Relaxed structures from a DFT study of interstitial H in amorphous In-Sn-Zn oxide (In:Sn:Zn = 4:1:1)

They can include metastable forms and reference structures, such as a clean host or a free molecule. Learned potentials proposed many of the starting structures, and made any amorphous part.

A periodic cell (HIn40O90Sn10Zn10, charge +1), relaxed in r2SCAN:
151
Lattice="12.4676 0 0 0 12.4676 0 0 0 12.4676" pbc="T T T"
In 6.74 12.456 0.177
O 4.544 0.057 0.721
Sn 4.182 2.101 0.757
O 1.127 7.336 0.817
O 2.062 1.845 0.946
In 10.541 3.49 1
O 0.043 12.038 1.023
O 3.709 4.166 1.093
O 2.805 10.562 1.15
O 6.81 10.596 1.125
O 9.675 9.193 1.189
Sn 10.796 10.842 1.202
O 6.799 4.429 1.365
In 1.078 9.533 1.447
O 12.196 4.814 1.569
O 8.985 6.693 1.568
In 6.216 8.581 1.617
In 1.68 3.904 1.8
O 7.643 0.694 1.959
O 11.172 1.841 2.052
In 4.919 5.249 2.399
Zn 2.001 6.818 2.433
O 3.883 7.027 2.436
In 0.693 0.898 2.478
Zn 9.491 1.094 2.454
O 4.72 2.185 2.66
Sn 8.025 5.347 2.715
In 4.028 11.435 2.66
O 12 10.161 2.791
O 9.729 4.262 2.878
O 11.46 7.327 2.929
Sn 9.611 8.149 2.922
O 9.747 11.61 2.867
O 6.446 6.619 2.972
O 5.031 9.572 2.971
In 7.559 11.124 3.001
O 7.739 8.977 3.249
O 1.736 8.599 3.284
O 1.392 2.672 3.426
In 6.559 1.769 3.466
O 2.606 0.272 3.587
O 1.408 5.397 3.628
In 11.659 5.367 3.56
O 5.76 12.135 3.802
In 3.697 8.438 4.127
O 7.284 3.938 4.159
O 4.114 4.376 4.19
O 8.943 6.65 4.235
O 8.571 1.575 4.253
In 3.357 2.179 4.304
In 12.442 8.591 4.352
In 11.158 11.302 4.502
O 0.07 0.458 4.588
O 10.236 9.179 4.679
In 7.017 7.63 4.832
O 3.404 10.501 4.843
In 9.29 3.497 5.014
O 11.472 3.803 4.952
Zn 0.369 2.379 5.245
O 7.59 11.042 5.291
O 5.314 2.045 5.386
Sn 2.55 5.146 5.356
O 11.966 6.859 5.527
O 3.119 7.03 5.539
In 5.42 10.68 5.456
In 1.857 11.765 5.477
O 0.303 10.24 5.634
O 5.343 8.589 5.684
In 5.771 4.108 5.751
O 2.166 3.16 5.884
In 8.229 0.475 5.977
O 6.394 6.053 6.057
H 0.24 6.473 6.127
In 9.977 7.21 6.208
O 10.061 11.863 6.263
O 9.616 5.116 6.457
In 8.938 10.012 6.545
O 8.117 8.068 6.612
O 2.907 0.648 6.781
O 9.366 2.143 6.775
O 4.03 4.82 6.873
O 1.056 5.473 6.853
In 11.548 4.51 7.012
In 4.695 6.928 7.089
In 4.983 0.961 7.204
O 12.1 2.542 7.361
O 5.232 11.355 7.396
O 10.507 8.944 7.481
In 10.962 0.821 7.636
O 7.112 3.874 7.551
Zn 7.701 5.839 7.631
O 0.221 12.186 7.586
O 7.087 0.875 7.671
In 12.374 10.082 7.785
In 2.795 3.424 7.983
O 2.205 10.604 8.124
O 3.157 7.566 8.383
Sn 8.217 2.39 8.486
O 8.167 10.305 8.546
O 4.636 2.529 8.554
In 1.983 0.183 8.663
O 5.984 6.301 8.738
In 1.333 6.431 8.797
O 9.191 6.506 8.774
O 0.368 8.349 8.794
Zn 9.015 8.434 8.867
Zn 5.782 4.232 9.059
O 11.863 5.027 9.057
Sn 3.329 9.362 9.108
O 1.596 2.213 9.207
In 6.231 11.04 9.228
O 9.569 0.752 9.26
Zn 12.171 3.021 9.355
O 9.741 3.389 9.417
O 2.629 4.889 9.435
O 5.256 9.172 9.588
O 11.45 10.771 9.724
O 7.013 2.677 10.068
O 4.555 12.215 10.125
Sn 10.041 5.268 10.161
In 9.292 11.169 10.221
Zn 5.18 1.658 10.322
In 5.697 7.105 10.629
In 11.734 8.669 10.565
O 9.496 9.014 10.668
O 0.931 6.926 10.807
O 7.371 11.863 10.779
O 1.745 12.453 10.841
O 11.934 1.671 10.872
Zn 9.957 1.869 10.924
O 5.63 4.767 11.004
O 2.661 9.581 10.96
O 3.637 2.541 11.305
O 8.387 5.416 11.339
In 12.217 11.969 11.329
In 1.533 2.162 11.357
In 3.49 4.786 11.354
O 10.834 6.876 11.433
O 11.195 4.338 11.629
O 3.938 6.805 11.653
Zn 2.389 7.839 11.786
In 3.353 11.422 11.767
Sn 7.223 3.766 11.896
O 1.476 4.324 12.101
O 10.138 11.922 12.065
Sn 0.036 5.826 12.218
In 8.9 7.623 12.173
O 6.799 7.848 12.233
O 12.182 9.81 12.299
O 6.047 2.068 12.365
O 8.931 2.677 12.363

A periodic cell (HIn40O90Sn10Zn10, charge +1), relaxed in HSE06:
151
Lattice="12.4676 0 0 0 12.4676 0 0 0 12.4676" pbc="T T T"
In 6.743 12.454 0.185
O 4.552 0.052 0.718
Sn 4.192 2.092 0.755
O 1.115 7.327 0.817
O 2.073 1.834 0.931
In 10.538 3.499 1.002
O 0.007 12.067 1.023
O 3.709 4.145 1.098
O 6.864 10.609 1.137
O 9.698 9.188 1.208
O 2.749 10.625 1.156
Sn 10.806 10.838 1.212
O 6.801 4.44 1.361
In 1.081 9.519 1.459
O 12.213 4.811 1.561
O 8.954 6.719 1.575
In 6.278 8.609 1.599
In 1.682 3.882 1.776
O 7.64 0.694 1.97
O 11.169 1.868 2.061
In 4.912 5.241 2.401
In 0.694 0.897 2.469
Zn 9.494 1.097 2.473
Zn 1.956 6.804 2.455
O 3.834 6.967 2.467
O 4.731 2.173 2.654
Sn 8.014 5.357 2.712
In 4.028 11.422 2.654
O 12.013 10.17 2.794
O 9.724 4.29 2.866
Sn 9.609 8.149 2.928
O 4.977 9.533 2.865
O 9.763 11.613 2.876
O 6.436 6.618 2.967
O 11.446 7.313 2.961
In 7.583 11.132 3.012
O 1.726 8.594 3.294
O 7.739 8.986 3.255
O 1.406 2.661 3.403
In 6.549 1.741 3.474
O 2.626 0.277 3.585
In 11.665 5.352 3.55
O 1.394 5.372 3.65
O 5.765 12.097 3.799
In 3.709 8.418 4.096
O 7.297 3.962 4.171
O 4.115 4.365 4.192
O 8.925 6.663 4.228
O 8.547 1.594 4.264
In 3.362 2.191 4.285
In 12.437 8.602 4.356
In 11.169 11.301 4.511
O 0.088 0.445 4.571
O 10.246 9.181 4.668
In 7.014 7.622 4.827
O 3.43 10.49 4.812
O 11.464 3.802 4.944
In 9.284 3.519 5.017
Zn 0.374 2.382 5.223
O 7.598 11.056 5.304
O 5.306 2.051 5.378
Sn 2.552 5.141 5.354
In 1.883 11.751 5.43
O 11.975 6.894 5.548
O 3.142 7.014 5.522
In 5.427 10.678 5.469
O 5.346 8.596 5.645
O 0.316 10.25 5.643
In 5.775 4.117 5.745
O 2.172 3.158 5.879
In 8.239 0.487 5.979
O 6.375 6.066 6.065
H 0.238 6.498 6.135
In 9.979 7.229 6.177
O 10.058 11.874 6.253
O 9.652 5.141 6.44
O 8.129 8.078 6.589
In 8.928 10.026 6.562
O 2.899 0.599 6.777
O 9.362 2.163 6.773
O 4.029 4.814 6.864
O 1.057 5.478 6.853
In 11.559 4.512 7.004
In 4.676 6.925 7.084
In 4.976 0.963 7.189
O 12.083 2.544 7.365
O 5.27 11.378 7.394
O 10.504 8.958 7.467
In 10.94 0.832 7.641
O 7.084 0.922 7.635
O 7.112 3.895 7.552
Zn 7.683 5.868 7.644
O 0.171 12.174 7.637
In 12.368 10.078 7.804
In 2.804 3.429 7.98
O 2.197 10.597 8.171
O 3.134 7.582 8.36
Sn 8.208 2.406 8.476
O 4.627 2.514 8.542
In 1.946 0.178 8.643
O 8.168 10.307 8.56
O 5.957 6.314 8.744
In 1.328 6.431 8.799
O 9.176 6.501 8.796
O 0.35 8.354 8.829
Zn 9.052 8.435 8.87
Zn 5.787 4.23 9.062
O 11.851 5.021 9.052
Sn 3.311 9.348 9.135
O 1.617 2.207 9.197
In 6.222 11.022 9.247
O 9.555 0.764 9.254
Zn 12.198 3.026 9.345
O 9.716 3.404 9.417
O 2.629 4.886 9.427
O 5.238 9.169 9.571
O 11.437 10.763 9.756
O 7.014 2.68 10.063
Sn 10.041 5.267 10.162
In 9.287 11.164 10.238
O 4.576 12.196 10.161
Zn 5.181 1.648 10.318
In 5.696 7.096 10.637
In 11.73 8.68 10.596
O 9.503 9.003 10.681
O 0.945 6.898 10.809
O 7.368 11.837 10.794
O 1.732 12.444 10.832
O 11.948 1.679 10.865
Zn 9.963 1.908 10.898
O 5.636 4.758 11.008
O 2.697 9.563 10.994
In 1.549 2.141 11.347
O 3.643 2.536 11.311
In 3.491 4.769 11.344
O 8.399 5.409 11.349
In 12.203 11.979 11.338
O 10.849 6.871 11.434
O 11.189 4.348 11.637
O 3.941 6.778 11.636
Zn 2.394 7.812 11.799
In 3.337 11.43 11.772
Sn 7.226 3.765 11.898
O 1.48 4.309 12.093
O 10.14 11.894 12.075
Sn 0.043 5.813 12.209
In 8.912 7.608 12.17
O 6.813 7.858 12.214
O 12.194 9.813 12.321
O 6.054 2.066 12.368
O 8.936 2.696 12.359

A periodic cell (HIn40O90Sn10Zn10, charge -1), relaxed in r2SCAN:
151
Lattice="12.4676 0 0 0 12.4676 0 0 0 12.4676" pbc="T T T"
In 6.684 0.021 0.137
O 4.498 0.074 0.76
Sn 4.145 2.108 0.777
O 1.213 7.33 0.772
O 2.028 1.876 0.914
In 10.556 3.534 0.975
O 0.183 11.997 0.97
O 3.705 4.159 1.137
O 2.87 10.458 1.105
O 6.705 10.625 1.117
Sn 10.921 10.803 1.141
O 9.691 9.209 1.16
O 6.81 4.419 1.383
In 1.133 9.463 1.492
O 12.214 4.856 1.559
O 8.986 6.693 1.562
In 6.217 8.563 1.595
In 1.654 3.889 1.825
O 7.628 0.71 1.923
O 11.206 1.864 1.977
Zn 9.502 1.125 2.418
Zn 1.98 6.76 2.421
In 0.675 0.88 2.451
In 4.943 5.195 2.455
O 3.856 6.929 2.5
In 4.074 11.384 2.641
O 4.707 2.143 2.689
Sn 8.036 5.345 2.726
O 9.939 11.694 2.661
O 12.049 10.104 2.778
O 9.732 4.261 2.857
O 11.466 7.339 2.881
Sn 9.614 8.16 2.891
O 4.973 9.489 2.937
In 7.583 11.139 2.912
O 6.444 6.612 2.962
O 7.723 8.969 3.216
O 1.709 8.506 3.342
O 1.408 2.61 3.428
In 6.567 1.744 3.461
O 2.612 0.192 3.555
O 1.409 5.34 3.636
In 11.634 5.388 3.584
O 5.764 12.044 3.882
In 3.681 8.365 4.133
O 8.583 1.61 4.24
O 7.27 3.933 4.158
O 4.141 4.317 4.222
O 8.928 6.648 4.204
In 3.36 2.09 4.343
In 12.415 8.457 4.442
In 11.089 11.254 4.442
H 8.451 11.505 4.389
O 0.043 0.414 4.548
O 10.211 9.181 4.641
In 7.011 7.627 4.818
O 11.457 3.77 4.916
O 3.337 10.413 4.893
In 9.29 3.483 5.064
Zn 0.352 2.362 5.25
O 5.355 1.967 5.435
Sn 2.564 5.101 5.355
In 1.78 11.713 5.409
O 11.854 6.639 5.515
O 3.098 6.983 5.571
O 0.252 10.189 5.616
In 5.26 10.644 5.616
O 5.314 8.54 5.674
In 5.792 4.06 5.774
In 8.089 0.399 5.91
O 2.198 3.099 5.86
O 6.426 6.022 6.048
In 9.962 7.195 6.164
O 7.169 11.037 6.181
O 9.995 11.841 6.222
O 9.581 5.074 6.493
O 8.117 8.052 6.581
In 8.895 10.01 6.615
O 2.886 0.592 6.69
O 9.175 2.052 6.777
In 11.698 4.734 6.882
O 4.094 4.805 6.875
O 1.321 5.234 7.066
In 4.722 6.907 7.087
In 4.896 0.92 7.281
O 11.972 2.607 7.267
In 10.86 0.856 7.54
O 10.493 8.943 7.46
O 0.119 12.229 7.492
O 7.061 3.826 7.607
Zn 7.731 5.785 7.617
O 4.83 11.145 7.716
O 6.948 0.757 7.819
In 12.374 10.08 7.767
In 2.735 3.588 8.01
O 2.063 10.668 8.135
O 3.28 7.817 8.323
Sn 8.145 2.314 8.537
In 1.833 0.274 8.556
O 4.534 2.526 8.569
O 5.994 6.311 8.745
In 1.519 6.582 8.746
O 0.285 8.272 8.69
O 8.265 10.25 8.675
O 9.151 6.488 8.819
Zn 9.088 8.402 8.907
Sn 3.6 9.686 8.9
O 11.817 5.021 9.009
O 1.536 2.31 9.146
Zn 5.727 4.275 9.082
O 9.559 0.726 9.243
Zn 12.061 3.027 9.243
In 6.395 11.138 9.237
O 9.685 3.337 9.45
O 2.83 5.064 9.482
O 5.429 9.237 9.645
O 11.55 10.746 9.716
O 6.97 2.659 10.117
Sn 10.068 5.227 10.14
Zn 5.146 1.711 10.337
In 9.401 11.142 10.255
O 4.767 12.238 10.316
In 11.81 8.63 10.54
In 5.69 7.245 10.584
O 9.61 8.988 10.701
O 1.825 0.062 10.762
O 11.954 1.661 10.807
O 0.991 6.979 10.767
O 2.808 9.663 10.772
O 7.52 11.896 10.839
Zn 9.976 1.822 10.936
O 5.664 4.793 11.031
In 1.521 2.239 11.306
O 3.627 2.594 11.319
In 12.328 11.974 11.291
In 3.556 4.864 11.436
O 8.46 5.383 11.39
O 10.891 6.845 11.428
O 11.262 4.317 11.602
O 4.004 6.894 11.726
Zn 2.461 7.963 11.656
In 3.376 11.426 11.754
Sn 7.235 3.769 11.915
O 10.279 11.929 12.023
O 1.522 4.364 12.092
Sn 0.094 5.845 12.185
In 8.947 7.591 12.16
O 6.852 7.857 12.221
O 12.281 9.762 12.278
O 6.021 2.102 12.423
O 8.944 2.662 12.37

A periodic cell (HIn40O90Sn10Zn10, charge -1), relaxed in HSE06:
151
Lattice="12.4676 0 0 0 12.4676 0 0 0 12.4676" pbc="T T T"
In 6.691 0.02 0.154
O 4.504 0.069 0.756
Sn 4.153 2.101 0.774
O 1.212 7.32 0.768
O 2.039 1.871 0.905
In 10.553 3.542 0.983
O 0.149 12.032 0.963
O 3.703 4.145 1.139
O 2.822 10.507 1.112
O 6.751 10.632 1.129
O 9.716 9.209 1.176
Sn 10.934 10.803 1.152
O 6.81 4.431 1.38
In 1.136 9.442 1.498
O 12.233 4.855 1.555
O 8.955 6.719 1.565
In 6.267 8.584 1.587
In 1.656 3.873 1.806
O 7.626 0.711 1.937
O 11.197 1.89 1.995
In 0.665 0.883 2.447
Zn 9.503 1.12 2.446
Zn 1.957 6.75 2.436
In 4.939 5.191 2.45
O 3.83 6.89 2.521
In 4.067 11.375 2.639
O 4.714 2.139 2.682
Sn 8.029 5.353 2.722
O 9.975 11.7 2.675
O 9.732 4.292 2.843
O 12.074 10.112 2.776
O 11.457 7.33 2.894
Sn 9.616 8.161 2.891
O 4.934 9.463 2.857
In 7.588 11.142 2.929
O 6.438 6.607 2.963
O 7.725 8.969 3.219
O 1.412 2.603 3.408
O 1.706 8.498 3.351
In 6.547 1.704 3.474
O 2.628 0.201 3.558
O 1.405 5.318 3.65
In 11.644 5.386 3.583
O 5.756 12.02 3.876
In 3.693 8.353 4.11
O 7.289 3.962 4.174
O 4.146 4.314 4.22
O 8.921 6.661 4.193
O 8.548 1.627 4.26
In 3.359 2.107 4.321
In 12.412 8.466 4.438
H 8.475 11.518 4.379
O 0.062 0.402 4.543
In 11.103 11.25 4.451
O 10.233 9.18 4.622
In 7.013 7.616 4.813
O 11.443 3.779 4.916
O 3.364 10.41 4.871
In 9.278 3.502 5.071
Zn 0.351 2.37 5.24
O 5.337 1.976 5.426
Sn 2.571 5.098 5.352
In 1.805 11.704 5.376
O 11.853 6.655 5.513
O 3.124 6.968 5.553
O 5.32 8.539 5.644
O 0.268 10.195 5.626
In 5.269 10.632 5.631
O 2.204 3.102 5.849
In 5.794 4.069 5.766
In 8.1 0.41 5.923
O 6.417 6.032 6.059
In 9.965 7.213 6.13
O 7.183 11.048 6.153
O 9.993 11.847 6.218
O 9.596 5.099 6.481
O 8.133 8.066 6.555
In 8.886 10.025 6.641
O 2.878 0.557 6.699
O 9.179 2.067 6.782
In 11.693 4.737 6.88
O 4.093 4.8 6.866
O 1.318 5.241 7.061
In 4.714 6.904 7.08
In 4.889 0.921 7.269
O 11.963 2.607 7.264
O 10.492 8.956 7.449
In 10.846 0.863 7.549
O 7.06 3.836 7.604
Zn 7.729 5.796 7.623
O 0.082 12.22 7.552
O 4.846 11.142 7.719
O 6.943 0.791 7.782
In 12.374 10.079 7.785
In 2.742 3.59 8.005
O 2.065 10.667 8.172
O 3.27 7.83 8.298
Sn 8.134 2.322 8.529
In 1.817 0.268 8.551
O 4.525 2.512 8.558
In 1.519 6.59 8.743
O 0.28 8.281 8.721
O 8.254 10.255 8.69
O 5.972 6.319 8.752
O 9.137 6.482 8.846
Zn 9.123 8.399 8.906
Sn 3.592 9.68 8.914
O 11.794 5.01 9.004
O 1.556 2.303 9.141
Zn 5.736 4.275 9.083
O 9.544 0.735 9.24
Zn 12.093 3.033 9.232
In 6.376 11.113 9.271
O 9.655 3.35 9.45
O 2.819 5.059 9.473
O 5.416 9.224 9.637
O 11.537 10.735 9.742
O 6.97 2.655 10.113
Sn 10.063 5.223 10.146
Zn 5.145 1.701 10.332
In 9.39 11.136 10.271
O 4.754 12.222 10.322
In 5.688 7.245 10.588
In 11.811 8.637 10.567
O 9.611 8.977 10.708
O 1.805 0.054 10.762
O 11.963 1.671 10.801
O 0.994 6.959 10.765
O 2.843 9.652 10.79
Zn 9.977 1.866 10.91
O 7.505 11.875 10.855
O 5.665 4.773 11.035
In 1.534 2.221 11.301
O 3.631 2.584 11.325
In 12.305 11.986 11.293
In 3.556 4.846 11.421
O 8.465 5.377 11.399
O 10.902 6.843 11.434
O 11.252 4.328 11.614
O 4.005 6.866 11.7
Zn 2.465 7.941 11.654
In 3.357 11.432 11.758
Sn 7.235 3.765 11.918
O 10.275 11.897 12.03
O 1.524 4.352 12.083
Sn 0.1 5.834 12.179
In 8.954 7.581 12.158
O 6.86 7.868 12.208
O 12.294 9.764 12.296
O 6.026 2.096 12.425
O 8.947 2.683 12.368

A periodic cell (HIn40O90Sn10Zn10, charge +1), relaxed in r2SCAN:
151
Lattice="12.4676 0 0 0 12.4676 0 0 0 12.4676" pbc="T T T"
In 6.715 12.458 0.164
O 4.503 0.039 0.701
Sn 4.148 2.083 0.747
O 1.152 7.328 0.794
O 2.022 1.868 0.908
In 10.536 3.517 0.986
O 0.038 12.041 1.017
O 3.692 4.153 1.105
O 2.789 10.495 1.134
O 6.758 10.602 1.122
O 9.662 9.193 1.161
Sn 10.805 10.833 1.201
O 6.781 4.432 1.347
In 1.059 9.485 1.525
O 12.184 4.849 1.558
O 8.976 6.692 1.556
In 6.209 8.575 1.604
In 1.646 3.909 1.795
O 7.635 0.686 1.946
O 11.158 1.847 2.018
Zn 9.485 1.096 2.447
In 4.905 5.247 2.4
Zn 1.958 6.792 2.447
In 0.672 0.906 2.458
O 3.838 7.004 2.451
O 4.716 2.157 2.64
In 4.03 11.397 2.626
Sn 8.01 5.339 2.7
O 11.974 10.142 2.802
O 9.736 11.607 2.849
O 9.713 4.263 2.86
O 6.428 6.623 2.947
O 11.461 7.346 2.924
Sn 9.61 8.154 2.898
O 5.011 9.532 2.971
In 7.552 11.124 2.986
O 7.735 8.98 3.233
O 1.383 2.652 3.402
O 1.667 8.538 3.365
O 2.605 0.244 3.535
In 6.56 1.764 3.454
O 1.398 5.364 3.641
In 11.637 5.38 3.583
O 5.746 12.11 3.787
O 7.273 3.914 4.136
In 3.665 8.408 4.132
O 4.129 4.359 4.179
O 8.895 6.648 4.199
O 8.565 1.55 4.254
In 3.361 2.15 4.266
In 12.401 8.445 4.511
In 11.163 11.268 4.477
O 0.076 0.43 4.576
O 10.219 9.176 4.678
In 6.986 7.63 4.814
O 3.388 10.472 4.828
O 11.456 3.76 4.904
In 9.294 3.471 5.022
Zn 0.372 2.376 5.249
O 7.564 11.018 5.295
O 5.329 2.006 5.376
Sn 2.561 5.114 5.352
In 5.401 10.663 5.444
In 1.847 11.748 5.405
O 11.827 6.643 5.571
O 3.109 7.001 5.555
In 5.779 4.086 5.734
O 5.32 8.573 5.684
O 0.292 10.209 5.66
O 2.217 3.087 5.825
In 8.183 0.443 5.978
O 6.415 6.038 6.049
In 9.888 7.125 6.133
O 10.058 11.86 6.234
O 9.561 5.036 6.48
In 8.975 9.996 6.499
O 8.108 8.085 6.594
O 2.875 0.577 6.761
O 9.274 2.104 6.782
In 11.675 4.711 6.869
O 4.079 4.797 6.864
O 1.303 5.195 7.039
In 4.69 6.909 7.087
In 4.932 0.942 7.194
O 12.032 2.635 7.287
O 5.134 11.296 7.409
O 10.531 8.92 7.473
In 10.916 0.901 7.58
O 7.055 3.826 7.573
Zn 7.701 5.761 7.625
O 0.165 12.268 7.621
O 7.034 0.792 7.712
In 12.366 10.194 7.789
In 2.731 3.499 7.957
H 11.78 7.961 8.084
O 2.091 10.587 8.184
O 3.144 7.659 8.367
Sn 8.168 2.351 8.506
O 4.558 2.503 8.537
O 8.204 10.322 8.51
In 1.951 0.229 8.646
O 0.138 8.155 8.587
O 5.969 6.294 8.727
In 1.441 6.38 8.818
O 9.164 6.505 8.763
Zn 8.955 8.427 8.831
Zn 5.693 4.224 9.039
O 11.839 5.069 9.012
Sn 3.451 9.473 9.038
O 1.546 2.271 9.173
In 6.281 11.101 9.182
O 9.568 0.725 9.253
Zn 12.103 3.051 9.261
O 9.707 3.36 9.426
O 2.782 4.927 9.489
O 5.344 9.193 9.549
O 11.53 10.676 9.749
O 6.97 2.635 10.08
Sn 10.038 5.252 10.126
O 4.548 12.191 10.105
In 9.3 11.158 10.21
Zn 5.131 1.651 10.299
In 5.695 7.109 10.611
In 11.699 8.671 10.639
O 9.481 8.999 10.641
O 1.746 0.019 10.819
O 11.924 1.674 10.834
O 0.899 7.053 10.758
O 7.386 11.859 10.781
Zn 9.957 1.865 10.918
O 2.709 9.592 10.882
O 5.644 4.769 10.996
In 1.503 2.219 11.317
O 3.62 2.545 11.299
O 8.398 5.405 11.33
In 12.234 11.99 11.335
In 3.536 4.8 11.422
O 10.828 6.875 11.435
O 11.211 4.349 11.602
O 3.958 6.835 11.686
Zn 2.418 7.888 11.769
In 3.32 11.411 11.757
Sn 7.216 3.752 11.887
O 10.165 11.895 12.033
O 1.481 4.379 12.079
Sn 0.042 5.854 12.194
In 8.879 7.597 12.154
O 6.793 7.851 12.216
O 12.204 9.801 12.337
O 6.024 2.06 12.378
O 8.927 2.676 12.357

A periodic cell (HIn40O90Sn10Zn10, charge +1), relaxed in HSE06:
151
Lattice="12.4676 0 0 0 12.4676 0 0 0 12.4676" pbc="T T T"
In 6.72 12.454 0.17
O 4.514 0.035 0.698
Sn 4.162 2.076 0.744
O 1.138 7.32 0.801
O 2.037 1.857 0.895
In 10.534 3.527 0.994
O 12.465 12.076 1.009
O 3.692 4.138 1.105
O 2.733 10.562 1.148
O 6.815 10.612 1.13
O 9.68 9.195 1.18
Sn 10.812 10.832 1.206
O 6.785 4.444 1.34
In 1.06 9.477 1.537
O 12.199 4.849 1.556
O 8.942 6.721 1.562
In 6.264 8.603 1.591
In 1.648 3.89 1.773
O 7.631 0.69 1.955
O 11.154 1.873 2.029
In 0.672 0.904 2.449
In 4.897 5.245 2.398
Zn 9.487 1.1 2.464
Zn 1.921 6.782 2.473
O 3.798 6.958 2.476
O 4.727 2.15 2.633
In 4.028 11.391 2.625
Sn 8 5.348 2.696
O 9.709 4.294 2.849
O 11.988 10.161 2.801
O 6.419 6.62 2.945
O 11.446 7.34 2.946
Sn 9.606 8.157 2.903
O 4.961 9.502 2.874
O 9.75 11.612 2.852
In 7.577 11.133 2.994
O 7.733 8.988 3.239
O 1.394 2.643 3.378
O 1.656 8.537 3.378
O 2.624 0.253 3.538
In 6.551 1.744 3.462
In 11.646 5.378 3.582
O 1.389 5.341 3.661
O 5.754 12.077 3.781
O 7.285 3.935 4.144
In 3.675 8.398 4.107
In 3.364 2.166 4.246
O 4.131 4.355 4.178
O 8.882 6.661 4.191
O 8.543 1.567 4.266
In 12.393 8.454 4.517
In 11.175 11.268 4.482
O 0.094 0.417 4.56
O 10.228 9.184 4.667
In 6.984 7.622 4.809
O 3.413 10.467 4.801
O 11.449 3.766 4.899
In 9.288 3.487 5.023
Zn 0.376 2.382 5.23
O 7.581 11.032 5.299
O 5.319 2.019 5.363
Sn 2.566 5.109 5.351
In 5.414 10.664 5.449
In 1.872 11.739 5.371
O 3.135 6.987 5.539
O 11.826 6.661 5.574
O 5.325 8.582 5.648
In 5.782 4.098 5.726
O 0.306 10.216 5.67
O 2.224 3.084 5.816
In 8.201 0.452 5.983
O 6.396 6.053 6.057
In 9.891 7.131 6.107
O 10.063 11.866 6.229
O 9.583 5.053 6.463
In 8.974 10.004 6.508
O 8.126 8.09 6.571
O 2.874 0.532 6.768
O 9.287 2.119 6.779
In 11.674 4.707 6.864
O 4.076 4.791 6.856
O 1.299 5.194 7.031
In 4.673 6.905 7.083
In 4.936 0.956 7.176
O 12.026 2.634 7.288
O 5.199 11.343 7.385
O 10.534 8.932 7.465
In 10.908 0.907 7.587
O 7.061 3.849 7.567
Zn 7.685 5.79 7.637
O 7.044 0.854 7.673
O 0.134 12.258 7.669
In 12.365 10.191 7.804
In 2.738 3.496 7.951
H 11.761 7.978 8.111
O 2.084 10.568 8.238
O 3.111 7.644 8.353
Sn 8.168 2.373 8.491
O 4.557 2.495 8.527
O 8.201 10.322 8.519
In 1.935 0.215 8.637
O 0.113 8.156 8.62
O 5.942 6.303 8.734
In 1.419 6.362 8.822
O 9.155 6.501 8.783
Zn 8.991 8.432 8.835
Zn 5.705 4.215 9.039
O 11.831 5.064 9.007
Sn 3.406 9.424 9.089
O 9.563 0.735 9.249
O 1.571 2.256 9.167
Zn 12.138 3.054 9.25
In 6.257 11.071 9.197
O 9.69 3.378 9.422
O 2.755 4.908 9.487
O 5.307 9.186 9.521
O 11.527 10.665 9.771
O 6.977 2.646 10.071
Sn 10.037 5.253 10.13
O 4.552 12.173 10.128
In 9.286 11.159 10.218
Zn 5.133 1.639 10.293
In 5.7 7.077 10.628
In 11.694 8.68 10.671
O 9.485 8.995 10.653
O 1.732 0.006 10.813
O 11.939 1.684 10.829
O 0.9 7.031 10.764
O 7.37 11.834 10.786
Zn 9.966 1.901 10.893
O 2.733 9.57 10.938
O 5.648 4.759 10.999
In 1.52 2.196 11.309
O 3.627 2.537 11.306
O 8.402 5.402 11.332
In 12.217 11.999 11.335
In 3.532 4.777 11.41
O 10.836 6.875 11.442
O 11.202 4.364 11.613
O 3.956 6.801 11.663
Zn 2.417 7.851 11.794
In 3.305 11.421 11.765
Sn 7.22 3.749 11.887
O 10.164 11.865 12.032
O 1.479 4.367 12.077
Sn 0.045 5.845 12.193
In 8.887 7.591 12.153
O 6.802 7.861 12.201
O 6.032 2.056 12.374
O 8.935 2.699 12.351
O 12.212 9.801 12.359
